{"formula": "YUAs₂", "sg": "No. 166", "xc": "r²SCAN", "ΔHf [eV atom⁻¹]": -1.52}
{"formula": "Li₂BiInF₆", "sg": "No. 20", "xc": "r²SCAN", "ρ [g cm⁻³]": 5.17, "energy relative to the most stable decomposition products [meV/atom]": 146, "energy of cohesion [eV atom⁻¹]": 3.92, "DOS(EF) [per eV per atom]": 0.00}